Calculated properties

- tetragonal Eu2Li2Te2HF [P-4m2], 1/1 superlattice: SevenNet-0 (machine-learned potential) heat of formation -1.67 eV atom⁻¹